DFT results

r²SCAN+rVV10 run on Al0.67Sc0.33N (wurtzite), Lu content 16.7% of cation sites, fully relaxed, single Al24Sc16Lu8N48 SQS, single domain (remark: not checked against measurements) finished: piezoelectric constant e33 = 3.15 C/m2, piezoelectric constant e31 = -0.85 C/m2, piezoelectric constant e15 = -0.18 C/m2, e31,f = -3.59 C/m2
r²SCAN+rVV10 run on Ca-substituted m-phase HfO2 (P21/c) with a Ca cation fraction of 6.25% and a compensating O-vacancy fraction of 3.12%, stress-free, Hf30Ca2O62 SQS supercell, one configuration (remark: not checked against measurements) finished: tr(ε_∞)/3 = 4.45
HSE06-D3(BJ)//r²SCAN+rVV10 run on H-Si(111) surface with each top Si atom singly terminated, etch step (*Si)GeH2Cl → *SiH + GeHCl(g) (GeHCl leaving), 1.15 nm² supercell (remark: its k-points omit Γ, so the gap may be too wide; the saddle covers only part of the step) finished: theoretical thin-slab energy gap at the reaction saddle point, taking surface states into account = 1.85 eV
B2GP-PLYP-D3(BJ)//ωB97X-D3(BJ) run on gas-phase dissociation BCl3(py) → BCl2(py) + Cl, py: pyridine (remark: not checked against measurements) finished: ΔE_diss(0 K) = 3.79 eV